First-principles data

* Ca2Zr7O16 (C2/m, monoclinic): r2SCAN meta-GGA G-modulus 70 GPa, elastic modulus 180 GPa